Simulation summary

According to HSE03, a slab cut parallel to the (100) plane of Ni<sub>3</sub>Pt<sub>4</sub>W<sub>2</sub> (around 8 Å in thickness, indices relative to the ordered structure's axes, outermost Ni exchanged for Pd) has a workfunction of 4.26 eV. According to r2SCAN, Al<sub>3</sub>CoMo<sub>2</sub>Ti<sub>6</sub> in #65 has an average distance from Co to its 8 nearest neighbors of 2.666 angstrom. According to HSE06, IrRu5MoW in Amm2, orthorhombic has a calculated VBM–CBM gap of 0.00 eV. According to PBEsol, Ge<sub>4</sub>Mo<sub>3</sub>Ru in #146 has a mean atomic volume of 14.8 Å³ per atom. At the r2SCAN+D3(BJ)-ATM level, Ti2BrI5 in Amm2 shows a largest atomic spin magnetic moment of 0.924 Bohr magnetons. At the r2SCAN level, a niobium-on-aluminum substitution (Nb<sub>Al</sub>) in Al<sub>12</sub>Mo in #204 (1 out of 48) shows a substitution energy E<sub>sub</sub> of 0.41 eV. At the r2SCAN level, the (110) surface of Zr2PdAl in P4/mmm (6.4 Å film) shows an average nearest-neighbor distance of 2.844 angstrom, a distance between the top and bottom atomic planes of the slab of 4.282 angstrom and a shortest interatomic distance d<sub>min</sub> of 2.812 angstrom. According to HSE06, a platinum-on-silver substitution (Pt<sub>Ag</sub>) (site 4 of 4) in Ag<sub>4</sub>Ge<sub>2</sub>HgS<sub>7</sub> in #9 (1 out of 8) has a calculated largest gap near E<sub>F</sub> of 0.921 eV, a calculated energy separation between the highest filled and lowest empty states of 0.921 eV, a net spin magnetisation per cell of 1 Bohr magnetons and a largest atomic spin magnetic moment of 0.505 Bohr magnetons.